At the DFT (r2SCAN) level, CeAgGe (P63mc) shows a magnetic moment of 0.00 μB per atom.

According to DFT (r2SCAN), LiBaCuF6 (P312) has a ΔHf of -2.88 eV per atom.

According to DFT (r2SCAN), Rb2BeGeO4 (Fddd) has an average volume per atom of 16.9 Å³ per atom.

At the DFT (r2SCAN) level, ScMg2Pd2 (C2/m) shows a size of the Mg NMR quadrupolar coupling CQ of 1.80 MHz, a max. NQR freq. (Mg) of 0.515 MHz, a main component Vzz of the EFG tensor at Pd of -6.10 ×10²¹ V/m², an asymmetry parameter of the electric field gradient at Pd of 0.56, a size of the Pd NMR quadrupolar coupling CQ of 97.4 MHz and a max. NQR freq. (Pd) of 27.7 MHz.

According to r2SCAN+rVV10, BaEuI4 (C2/c) has a saturation magnetization of 0.30 T.

At the hybrid DFT (HSE06) level, Cu2InAlSe4 (I-4) shows a theoretical lowest direct bandgap of 1.47 eV and a theoretical band gap in the presence of spin-orbit coupling of 1.44 eV.

According to DFT (r2SCAN), Ca3Ag8Au (R3m) has an interband contribution to ε2 at 3 eV of 3.5 and an interband contribution to ε2 at 5 eV of 4.0.

At the r2SCAN+rVV10 level, Fr2Cu2HfSe4 (C222) shows an average Fr Bader charge of 0.79 e, an average Cu Bader charge of 0.32 e, an average Hf Bader charge of 1.87 e and an average Se Bader charge of -1.02 e.